one added water molecule (whole or as two hydroxyls) in amorphous In-Ga-Zn oxide (In:Ga:Zn = 3:1:1)
functional: HSE06 (relaxed in HSE06)
remark: a learned potential made the glass; not checked against measurements, and a related check on crystals missed
standard deviation over sites beside voids of the energy as two hydroxyls less that as the whole molecule: 0.30 eV

single absorbed water molecule in amorphous In₂O₃ (as H2O or 2 OH)
functional: DFT-HSE06
remark: a learned potential made the glass; not checked against measurements, and a related check on crystals missed
standard deviation over sites beside voids of the energy as two hydroxyls less that as the whole molecule: 0.30 eV